When Nb on Al's site in Al (Fm-3m) is calculated with PBEsol (remark: this method missed its lab check), the relaxation volume is 0.3 Å3, the strain derivative of the formation energy under tensile biaxial strain in the (111) plane is -2 meV/% and the dE_f/dε (uniaxial stress ∥ [100], tensile ε > 0) is 0 meV/%.

We ran PBEsol on Mg on Co's site in B20 CoSi (P213) (remark: not checked against measurements) and found that its relaxation volume is 8.4 Å3, its strain derivative of the formation energy under tensile biaxial strain in the (001) plane is -154 meV/% and its dE_f/dε (uniaxial stress ∥ [100], tensile ε > 0) is -55 meV/%.

We ran r²SCAN on a C atom occupying an Al lattice site in wurtzite AlN (P63mc) (most stable geometry for each charge state) (remark: not checked against measurements) and found that its relaxation volume in charge state -1 with the Fermi level at the valence band maximum is -5.0 Å3, its V_rel (q = -1, EF = CBM) is -11.7 Å3, its change in formation energy per unit tensile biaxial strain in the (001) plane for charge state -1 with the Fermi level at the valence band maximum is -25 meV/%, its lowest slope of formation energy vs. tensile strain among defect orientations, uniaxial stress along [100], charge -1, Fermi level at the valence band maximum is -55 meV/% and its max. dE_f/dε over orientations (uniaxial stress ∥ [100], tensile ε > 0, q = -1, EF = E_VBM) is 84 meV/%.

When a defect pair of a substitutional In atom and the Si self-interstitial in diamond cubic Si (most stable geometry for each charge state) is calculated with DD-r²SCAN, the relaxation volume in charge state +1 with the Fermi level at the valence band maximum is 20.7 Å3, the V_rel (q = +1, EF = CBM) is 18.0 Å3, the change in formation energy per unit tensile biaxial strain in the (001) plane for charge state +1 with the Fermi level at the valence band maximum is -162 meV/%, the lowest slope of formation energy vs. tensile strain among defect orientations, uniaxial stress along [110], charge +1, Fermi level at the valence band maximum is -111 meV/% and the max. dE_f/dε over orientations (uniaxial stress ∥ [110], tensile ε > 0, q = +1, EF = E_VBM) is -41 meV/%.

We ran r²SCAN on H interstitial migration in Ni2Al3 (P-3m1) (H adjacent to 3 Ni and 2 Al at the highest saddle for diffusion parallel to the (001) plane) (remark: rough, from a coarse k-mesh) and found that its relaxation volume is 3.5 Å3.

When interstitial Ti in monoclinic HfO2 (P21/c) (lowest-energy state along the hop path) is calculated with HSE06 (remark: not checked against measurements), the relaxation volume in charge state +2 with the Fermi level at the valence band maximum is 6.9 Å3 and the V_rel (q = +2, EF = CBM) is 7.0 Å3.

We ran PBEsol on a Ta atom occupying a Ni lattice site in B2 NiAl (Pm-3m) (remark: not checked against measurements) and found that its relaxation volume is 11.9 Å3, its strain derivative of the formation energy under tensile biaxial strain in the (001) plane is -89 meV/% and its dE_f/dε (uniaxial stress ∥ [100], tensile ε > 0) is -27 meV/%.

We ran r²SCAN on O trapped at a vacancy of Ti in TiB2 (P6/mmm) (O next to 2 B) (remark: rough, from a coarse k-mesh) and found that its relaxation volume is 3.5 Å3.

We ran r²SCAN on Ge on Ti's site in anatase TiO2 (I41/amd) (in its lowest form at each charge) (remark: not checked against measurements) and found that its relaxation volume ΔV_rel of the 0 charge state is -2.5 Å3, its dE_f/dε for biaxial strain in the (001) plane, tension positive, q = 0 is 40 meV/% and its strain coefficient of the formation energy for uniaxial stress along [100], tension positive, charge state q = 0 is 16 meV/%.

We ran DD-r²SCAN on a Ge atom occupying a Hf lattice site in ordered Hf0.5Zr0.5O2 (Pc) (chemically ordered alloy, most stable configuration at every charge state) (remark: not checked against measurements) and found that its relaxation volume in charge state -2 with the Fermi level at the valence band maximum is 9.8 Å3, its V_rel (q = -2, EF = CBM) is 5.4 Å3, its change in formation energy per unit tensile biaxial strain in the (001) plane for charge state -2 with the Fermi level at the valence band maximum is -207 meV/% and its linear coefficient of E_f(ε) for uniaxial stress in the [100] direction, ε > 0 in tension, charge state -2, εF at the VBM is -19 meV/%.

When a defect pair of an O atom occupying a N lattice site and a Ga vacancy in α-GaN (most stable geometry for each charge state) is calculated with r²SCAN (remark: not checked against measurements), the relaxation volume in charge state -2 with the Fermi level at the valence band maximum is 1.9 Å3, the V_rel (q = -2, EF = CBM) is -9.6 Å3, the change in formation energy per unit tensile biaxial strain in the (001) plane for charge state -2 with the Fermi level at the valence band maximum is 0 meV/%, the lowest slope of formation energy vs. tensile strain among defect orientations, uniaxial stress along [100], charge -2, Fermi level at the valence band maximum is -4 meV/% and the max. dE_f/dε over orientations (uniaxial stress ∥ [100], tensile ε > 0, q = -2, EF = E_VBM) is 8 meV/%.

We ran r²SCAN on Hg on C's site in C (Fd-3m) (in its lowest form at each charge) (remark: the spin is unsure) and found that its relaxation volume ΔV_rel of the 0 charge state is 17.1 Å3, its lower bound over defect orientations of the formation energy change per unit tensile biaxial strain in the (001) plane, defect charge 0 is -918 meV/%, its largest (most positive or least negative) strain derivative of the formation energy among defect orientations, (001) biaxial tension, q = 0 is -830 meV/%, its dE_f/dε for uniaxial stress ∥ [110] (ε > 0 in tension, q = 0, min. over orientations) is -531 meV/% and its dE_f/dε for uniaxial stress ∥ [110] (ε > 0 in tension, q = 0, max. over orientations) is -375 meV/%.

We ran PBEsol on a substitutional Y atom in fcc Au (remark: this method missed its lab check) and found that its relaxation volume is 7.8 Å3, its strain derivative of the formation energy under tensile biaxial strain in the (111) plane is -53 meV/% and its dE_f/dε (uniaxial stress ∥ [100], tensile ε > 0) is -6 meV/%.

We ran HSE06 on Hf on Zn's site in wurtzite ZnO (P63mc) (in its lowest form at each charge) (remark: not checked against measurements) and found that its relaxation volume in charge state +2 with the Fermi level at the valence band maximum is 12.3 Å3, its V_rel (q = +2, EF = CBM) is 17.5 Å3, its change in formation energy per unit tensile biaxial strain in the (001) plane for charge state +2 with the Fermi level at the valence band maximum is -186 meV/% and its linear coefficient of E_f(ε) for uniaxial stress in the [100] direction, ε > 0 in tension, charge state +2, εF at the VBM is -52 meV/%.

We ran r²SCAN on a defect pair of a C atom occupying an Al lattice site and the O self-interstitial in α-Al2O3 (most stable geometry for each charge state) (remark: not checked against measurements) and found that its relaxation volume in charge state -3 with the Fermi level at the valence band maximum is 22.9 Å3, its V_rel (q = -3, EF = CBM) is -1.0 Å3, its change in formation energy per unit tensile biaxial strain in the (001) plane for charge state -3 with the Fermi level at the valence band maximum is -760 meV/%, its lowest slope of formation energy vs. tensile strain among defect orientations, uniaxial stress along [100], charge -3, Fermi level at the valence band maximum is -320 meV/% and its max. dE_f/dε over orientations (uniaxial stress ∥ [100], tensile ε > 0, q = -3, EF = E_VBM) is -193 meV/%.

We ran r²SCAN on a Ta atom occupying a Si lattice site in MoSi2 (I4/mmm) and found that its relaxation volume V_rel calculated with a supercell of 225 lattice sites is 9.0 Å3, its minimum interatomic distance between the defect atom and Mo is 2.64 Å and its Bader net charge of the tantalum atom forming the defect is 1.04 e.